First-principles data

With r2SCAN, we obtain for Cu2SnSeTe2 (Cmc21) (on the lattice of Cu2GeSeTe2) a density of states within about 0.4 eV of the Fermi level of 0.189 states/eV per atom. Calculations on tetragonal intermetallic TiV3Cr8 (P-4m2, tetragonal) with LDA yield a density of states within about 0.4 eV of the Fermi level of 1.125 states/eV per atom. With MACE-MPA-0 (machine-learned potential), we obtain for triclinic silver gold mercury oxide Ag3AuHg2O8 (P-1, triclinic) a bulk modulus of 81 GPa. With PBEsol+DMFT, we obtain for tetragonal intermetallic FeRu3 (I4/mmm, tetragonal) a largest lasting moment of a d shell in the paramagnet of 0.920 μB, a largest instantaneous moment of a d shell of 2.083 μB and a mass enhancement of the quasiparticles of 1.621. With PBEsol, we obtain for tetragonal intermetallic V2Ir3Zn (P4/mmm, tetragonal) a formation energy of -0.4 eV per atom. With r2SCAN, we obtain for tetragonal intermetallic WNi5Al4 (P4/mmm, tetragonal) ((001) biaxial strain, ε = -3%) a volume of 12 Å³ per atom. With SevenNet-l3i5 (machine-learned potential), we obtain for rhombohedral potassium scandium bismuth oxide KScBi2O6 (R3, rhombohedral) (R3-type order, 38% pairs of dissimilar atoms) an energy relative to the R3 order with 100% unlike pairs of 2.553 meV/atom. With SCAN, we obtain for AlB2-type hafnium diboride a formation energy of -1.0 eV per atom. In the lab, it shows a formation enthalpy of -80 kcal/mol (298 K). Calculations on monoclinic intermetallic YAgGa (C2/m, monoclinic) with PBEsol yield a formation energy of -0.6 eV per atom. With PBEsol, we obtain for monoclinic Co8BC3 (C2/m, monoclinic) (FM ordering) a formation energy of 0.0 eV per atom. Calculations on monoclinic molybdenum tungsten platinum silicide MoWPt4Si6 (Pm, monoclinic) ((001) biaxial strain, ε = -2%) with PBEsol yield a theoretical band gap of 0.0 eV. Calculations on eta-AuSn4 (Ccce, orthorhombic) (shear strain of +3.6% between the [001] and [100] directions) with SevenNet-l3i5 (machine-learned potential) yield an energy relative to the unstrained cell of 0.837 meV/atom and a shear stress of 0.280 GPa. With PET-OMat-S (machine-learned potential), we obtain for trigonal lanthanum gallium tungsten oxide LaGaWO6 (P312, trigonal) a lowest optical phonon at the zone centre (negative if imaginary) of 98.71 cm⁻¹. Calculations on orthorhombic scandium bismuth selenide Sc4BiSe3 (Pmmm, orthorhombic) with MACE-MPA-0 (machine-learned potential) yield a shear modulus (Hill average) of 35.90 GPa, a Young's modulus (Hill average) of 91.28 GPa, a Poisson's ratio (Hill average) of 0.272, a longitudinal speed of sound in a polycrystal of 4.432 km/s, a transverse speed of sound in a polycrystal of 2.482 km/s and an elastic Debye temperature of 292.3 K. With HSE06, we obtain for trigonal intermetallic Ir4NiCu5 (P3m1, trigonal) (remark: doubtful: it includes the strain energy of another functional's geometry) a formation energy of 0.1 eV per atom. With SevenNet-l3i5+D3(BJ) (machine-learned potential), we obtain for trigonal In2GaSe2S (P3m1, trigonal) a volume of 27 Å³ per atom.